{"formula": "In4CuPd", "sg": "I422", "case": "neutral N at an interstitial site, 24-atom simulation cell, with respect to the elemental phases", "xc": "DFT (PBEsol)", "E_f [eV]": 1.15}
{"formula": "MgCdSTe", "sg": "I212121", "case": "neutral S vacancy, 32-atom cell, from the pure elements", "xc": "DFT (r2SCAN)", "E_f [eV]": 3.49}
{"formula": "Ga2AuRhSr", "sg": "P4/nmm", "case": "neutral vacant Sr site, 30-atom simulation cell, with respect to the elemental phases", "xc": "DFT (PBEsol)", "E_f [eV]": 3.72}
{"formula": "Y3Te2S2", "sg": "P-1", "case": "neutral vacant Y site (next to 4 S and 2 Te), 35-atom simulation cell, with respect to the elemental phases", "xc": "SOGGA", "remark": "doubtful: it includes the strain energy of another functional's geometry", "E_f [eV]": 2.94}
{"formula": "MgCdZn3O5", "sg": "Cm", "case": "neutral O vacancy (site 4 of 5), 30-atom cell, from the pure elements", "xc": "DFT (r2SCAN)", "E_f [eV]": 3.65}
{"formula": "Sn4AgPt3Sr2", "sg": "P-4m2", "case": "neutral vacant Sr site, 30-atom simulation cell, with respect to the elemental phases", "xc": "DFT (r2SCAN)", "E_f [eV]": 3.68}
{"formula": "CdZn5S3Se3", "sg": "R3", "case": "neutral Se vacancy, 24-atom cell, from the pure elements", "xc": "revTPSS", "remark": "doubtful: it includes the strain energy of another functional's geometry", "E_f [eV]": 2.89}
{"formula": "Pb3Zr5As", "sg": "P63/mcm", "case": "neutral vacant Zr site (8-fold site), 36-atom simulation cell, with respect to the elemental phases", "xc": "hybrid DFT (HSE06)", "remark": "doubtful: it includes the strain energy of another functional's geometry", "E_f [eV]": 2.45}
{"formula": "CsMg2Cd2As3", "sg": "Pmmm", "case": "neutral Cd-on-As antisite (8-fold site), 32-atom cell, from the pure elements", "xc": "DFT (PBEsol)", "E_f [eV]": 2.10}
{"formula": "Fe3Ni20B6", "sg": "Fm-3m", "case": "neutral B-on-Ni antisite (12-fold site), 29-atom cell, from the pure elements", "xc": "DFT (r2SCAN)", "remark": "doubtful: it includes the strain energy of another functional's geometry", "E_f [eV]": 1.33}
{"formula": "La2Pt4Zn3Al", "sg": "P-4m2", "case": "neutral Zn-on-La antisite, 30-atom cell, from the pure elements", "xc": "PET-OMat-S (machine-learned potential)", "E_f [eV]": 2.85}
{"formula": "Al5InSb6", "sg": "Pm", "case": "neutral vacant Sb site (site 6 of 6), 48-atom simulation cell, with respect to the elemental phases", "xc": "DFT (PBEsol)", "remark": "doubtful", "E_f [eV]": 3.54}
{"formula": "Ca6Pd2Ge", "sg": "P31m", "case": "neutral Ca-on-Pd antisite, 27-atom cell, from the pure elements", "xc": "DFT (PBEsol)", "E_f [eV]": 2.45}
{"formula": "Lu2SrO4", "sg": "Cmcm", "case": "neutral Kr at an interstitial site, 28-atom simulation cell, with respect to the elemental phases", "xc": "r2SCAN-L", "remark": "doubtful: it includes the strain energy of another functional's geometry", "E_f [eV]": 7.56}
{"formula": "Pb4SSe3", "sg": "Pmm2", "case": "neutral Cu at an interstitial site, 32-atom simulation cell, with respect to the elemental phases", "xc": "optB88-vdW", "remark": "doubtful: it includes the strain energy of another functional's geometry", "E_f [eV]": 1.71}
{"formula": "L21 AlCo2Nb", "case": "neutral Al on the Nb site, 32-atom simulation cell, with respect to the elemental phases", "xc": "PET-OMat-S (machine-learned potential)", "E_f [eV]": -0.49}
{"formula": "SrCsSbBr6", "sg": "P312", "case": "neutral Sb on the Br site, 27-atom simulation cell, with respect to the elemental phases", "xc": "DFT (PBEsol)", "E_f [eV]": 3.79}
{"formula": "NbTaO5", "sg": "P2/m", "case": "neutral Ta on the Nb site, 28-atom simulation cell, with respect to the elemental phases", "xc": "WC", "remark": "doubtful: it includes the strain energy of another functional's geometry", "E_f [eV]": -0.77}
{"formula": "Sc2SbTe", "sg": "R-3m", "case": "neutral vacant Sb site, 28-atom simulation cell, with respect to the elemental phases", "xc": "PET-OMAD-S (machine-learned potential)", "E_f [eV]": 3.48}
{"formula": "NiCoCuS4", "sg": "Imma", "case": "neutral vacant Cu site, 28-atom simulation cell, with respect to the elemental phases", "xc": "hybrid DFT (HSE06)", "remark": "doubtful: it includes the strain energy of another functional's geometry", "E_f [eV]": 1.51}
{"formula": "Ir3Ti2Ca", "sg": "P4/mmm", "case": "neutral Ir self-interstitial, 54-atom simulation cell, with respect to the elemental phases", "xc": "r2SCAN+SOC", "remark": "doubtful: it includes the strain energy of another functional's geometry", "E_f [eV]": 3.33}
{"formula": "Sn2ZnCd3O8", "sg": "Pm", "case": "neutral Zn on the Sn site (site 2 of 2), 28-atom simulation cell, with respect to the elemental phases", "xc": "hybrid DFT (HSE06)", "remark": "doubtful: it includes the strain energy of another functional's geometry", "E_f [eV]": 5.51}
{"formula": "Al8Ge", "sg": "I4/mmm", "case": "neutral Al vacancy (next to 10 Al and 2 Ge), 27-atom cell, Ge-rich", "xc": "DFT (r2SCAN)", "remark": "doubtful", "E_f [eV]": 0.55}
{"formula": "Sn3Ge7Si2", "sg": "C2", "case": "neutral vacant Ge site (site 4 of 6), 36-atom simulation cell, with respect to the elemental phases", "xc": "hybrid DFT (HSE06)", "remark": "doubtful: it includes the strain energy of another functional's geometry", "E_f [eV]": 1.43}